First-principles data

CaInLaGa (F-43m)
functional: LAK
energy of formation: -0.6 eV per atom

Ca₂N₂Se (No. 15)
functional: HSE
remark: doubtful: it relaxed to a cell whose proportions differ from the given one's by over 8%
energy of formation: -1.0 eV per atom